Formula; System; Functional; Remark; Result
bare Ru(0001); "surface Ru atom (bonded to 9 Ru, and to F of the adsorbate; level with the adsorbate-free surface's top heavy atom; one of 3 alike) beside adsorbed atomic F, coverage 0.99 per nm²"; r²SCAN ΔSCF on r²SCAN+rVV10 geometries; its lab check passed, but had no case like this; "ruthenium 3d5/2 electron binding energy below the Fermi level after calibration against a single experimental peak 279.73 eV; ΔEB(Ru 3d5/2) relative to the substrate line -0.27 eV; Ru 3d5/2 CLS in the initial-state approximation, relative to the substrate peak -0.19 eV; Ru 3d5/2 final-state shift vs. the substrate line -0.08 eV"
pristine RuAl (110) facet; "surface Ru atom (bonded to 6 Al and 4 Ru, and to 2 C of the adsorbate; 0.2 Å above the adsorbate-free surface's top heavy atom) beside intact adsorbed thiophene, 1.00 nm⁻² coverage"; RPBE ΔSCF on r²SCAN+rVV10 geometries; "its lab check passed, but had no case like this; its calibration, in a metal, may not carry over; at best metastable, as a reacted form is lower"; ruthenium 3d5/2 electron binding energy below the Fermi level after calibration against a single experimental peak 278.99 eV